DFT results

Q: What does r²SCAN give for the complex formed by a hydrogen interstitial defect and fluorine at the oxygen position (H(i)–F(O)) in wurtzite BeO (charge 0, atom: Be with 1 F at 1.56 Å and 3 O at 1.62 Å, 1.6 Å from the defect)?
A: The net Bader charge on Be in the ground state is 1.73 e and the Be Bader charge variation ΔQ with respect to the perfect lattice is 0.01 e.

Task: estimate the r²SCAN result for interstitial Be in a-SiCN:H with 39 at.% H (charge state 0, averaged over cells) (remark: the glass is a bond-switching model).
Answer: atoms-in-molecules charge of Be at the migration TS 1.67 e, saddle-point net spin moment for migration 0 μB, distance from Be to its nearest atom at the transition state of migration 1.42 Å and host strain energy at the saddle point of the hop 5.97 eV